DFT results

Hf4TaS6Te4 [P-3m1], neutral Te interstitial, 45-atom cell, from the pure elements; vdW-DF-cx (remark: doubtful: it includes the strain energy of another functional's geometry); ΔEf 2.50 eV
argentic oxide (AgO) [P4_2/mmc], neutral Ag monovacancy (V_Ag), O-rich case, periodic cell with 32 atoms; DFT (PBE); ΔEf 0.84 eV
Mg3In2SiO8 [P1], neutral O vacancy (site 6 of 8), 28-atom cell, from the pure elements; AM05 (remark: doubtful: it includes the strain energy of another functional's geometry); ΔEf 4.96 eV
ordered Si0.25Ge0.75 [P-4m2], neutral Cu interstitial (Cu_i), Si-rich case, periodic cell with 32 atoms; r²SCAN+rVV10 (remark: doubtful: it includes the strain energy of another functional's geometry); ΔEf 2.06 eV
Pd2PtIrSi4 [Pm], neutral Ir monovacancy (V_Ir), pure-element reservoirs, 32-atom supercell; SevenNet-0 (machine-learned potential); ΔEf 1.88 eV
Al4Cu2CoIr [Cmm2], neutral Al antisite on the Co site (Al_Co), pure-element reservoirs, 32-atom supercell; DFT (PBE); ΔEf 2.99 eV
hP12-tungsten diboride [P6_3/mmc], neutral interstitial B (B_i), B-rich case, periodic cell with 48 atoms; DFT (PBEsol); ΔEf 3.05 eV
In2Al3P5 [Cm], neutral Al-on-In antisite (site 1 of 2), 30-atom cell, from the pure elements; DFT (PBEsol); ΔEf -0.88 eV
LaYTa2O8 [C2], neutral O vacancy (site 1 of 4), 24-atom cell, from the pure elements; DFT (PBEsol); ΔEf 6.06 eV
tetragonal SrTiO3 [I4/mcm], neutral O vacancy (6-fold site), 40-atom cell, from the pure elements; DFT (PBEsol); ΔEf 5.32 eV
Al2CoRu [P4/mmm], neutral Ru monovacancy (V_Ru), pure-element reservoirs, 32-atom supercell; DFT (PBEsol); ΔEf 1.71 eV
ordered Sn0.2Si0.8C [R3m], neutral Si monovacancy (V_Si) (site 1 of 4), pure-element reservoirs, 40-atom supercell; PET-OMat-S (machine-learned potential); ΔEf 6.92 eV
stannous telluride (SnTe) [R-3m], neutral Te antisite on the Sn site (Te_Sn), (0001) biaxial strain ε = +0.75%, 32-atom cell, Te-rich limit; AM05; ΔEf 0.65 eV
Co4NiSi10 [P-1], neutral Si interstitial, 30-atom cell, from the pure elements; PET-OMat-S (machine-learned potential); ΔEf 2.30 eV
2H-tungsten(IV) selenide, neutral W antisite on the Se site (W_Se), W-rich case, periodic cell with 24 atoms; r²SCAN+rVV10; ΔEf 5.36 eV
V3Al3N8 [P-6], neutral Al antisite on the vanadium site (Al_V), pure-element reservoirs, 28-atom supercell; PET-OMAD-S (machine-learned potential); ΔEf 0.84 eV
Zn2HfGe [P4/mmm], neutral Ge monovacancy (V_Ge), pure-element reservoirs, 32-atom supercell; DFT (PBEsol) (remark: doubtful); ΔEf 1.13 eV
Ti4CN3 [Cmmm], neutral O interstitial (O_i), pure-element reservoirs, 32-atom supercell; SevenNet-l3i5 (machine-learned potential); ΔEf 0.75 eV
ordered In0.5Ga0.5AlO3 [R3], neutral Ga antisite on the Al site (Ga_Al) (site 2 of 2), pure-element reservoirs, 40-atom supercell; PW91 (remark: doubtful: it includes the strain energy of another functional's geometry); ΔEf 3.17 eV
Ti2CSi [Pmm2], neutral Si vacancy, under +0.8% of biaxial strain in the (001) plane (on the ordered crystal's own axes), 32-atom cell, from the pure elements; DFT (PBE) (remark: doubtful: it includes the strain energy of another functional's geometry); ΔEf 1.77 eV
AlCuTi2 [Pmmm], neutral Al antisite on the Cu site (Al_Cu), pure-element reservoirs, 32-atom supercell; DFT (PBEsol); ΔEf -0.64 eV
CuAu-type In0.5Ga0.5As, neutral Ga monovacancy (V_Ga), pure-element reservoirs, 32-atom supercell; revPBE (remark: doubtful: it includes the strain energy of another functional's geometry); ΔEf 2.56 eV
gold (Au), neutral C interstitial (C_i), pure-element reservoirs, 27-atom supercell; PET-OMat-S (machine-learned potential); ΔEf 3.97 eV
ordered MoS0.75SeTe0.25 [Cm], neutral Te antisite on the Se site (Te_Se) (site 4 of 4), pure-element reservoirs, 24-atom supercell; PET-MAD-S 1.6+D3(BJ) (machine-learned potential); ΔEf 0.74 eV